crystal & space group & system & theory & remark & electron band mass [m₀] \\
\hline
K4Li2AlGaP4 & I222 & - & WC & - & 0.65 \\
Mg3SnSTeSe2 & Cm & - & mBJ & - & 0.38 \\
Lu2S2Te & #71 & - & HSE06 & - & 0.33 \\
Cu4Si2Te3Se3 & #1 & - & r2SCAN & - & 0.11 \\
Mg5S3Se2 & #71 & - & HSE06 & doubtful & 0.31 \\
HgHI & #1 & 2D sheet, number of layers: 1 & HSE06+D3 & - & 0.30 \\
Pb2CdSe2Te & P-3m1 & - & PBEsol & doubtful & 0.21 \\
Ba3In2O4S2 & #139 & - & r2SCAN & - & 0.24 \\
Cs4Mg2SnSi & #38 & - & r2SCAN & - & 0.32 \\
In5ScN6 & #25 & - & PBEsol & doubtful: the gap is so narrow that the bands may be inverted & 0.08 \\
Pb2SiGeO6 & #225 & - & PBEsol & - & 0.23 \\
SnGeSSe3 & #8 & - & r2SCAN+D3(BJ) & - & 0.37 \\
Al2SSe2 & #44 & - & LDA & - & 0.22 \\
RbIn4I5 & #87 & - & LDA & - & 0.34 \\
Cs2KMoBrCl5 & #107 & - & LDA & - & 1.90 \\
SnPbGeBr6 & #149 & - & LDA & - & 0.33 \\
SrPdF6 & #166 & - & optB88-vdW & doubtful & 1.81 \\
Ga5P3As2 & Cm & - & PBEsol & doubtful & 0.08 \\
ScSbS3 & P21/m & sheet, 2 layers & LDA & - & 0.59 \\
Y2Si2O7 & #96 & - & PBEsol & - & 0.81 \\
BaCa4Te3Se2 & #8 & - & PBEsol & doubtful & 0.36 \\
Hf2SSe3 & #11 & - & GLLB-SC & doubtful & 0.56 \\
Cs5AuP2 & #166 & - & r2SCAN & - & 0.43 \\
Cu4La3SbO4S2Se2 & I4mm & - & PBEsol & doubtful & 0.55 \\